Calculated properties

Formula	Space group	Theory	Result
La$_2$ThO$_4$Te	P4/mmm, No. 123	HSE06	calculated least direct gap 2.90 eV; calculated band gap with spin-orbit coupling 2.57 eV; density 7.59 g/cm³; energy above competing phases 14 meV/atom
Ba$_2$MgSi	P4/nmm, No. 129	PBEsol with the coupling to phonons	Sommerfeld coefficient γ 6.25 mJ/(mol K²)